| formula | symmetry | theory | interband ε2 (3 eV) | interband ε2 (5 eV) |
|---|---|---|---|---|
| Y4NiRh | C2/c | r2SCAN | 14 | 5.4 |